## ZrVBi (space group I4/mmm)
DFT-PBEsol results
K0: 85 GPa

## ZnPd2Cu (space group Fm-3m)
MACE-MPA-0 (machine-learned potential) results
remark: without LO-TO splitting
highest-frequency Γ mode without LO–TO splitting: 185 cm-1

## SrRuSn3 (space group I4mm)
AM05 results
formation energy from the elements: -0.3 eV/atom

## ZrPt6Si4 (space group P-6m2)
DFT (r2SCAN) results
calculated electronic band gap: 0.0 eV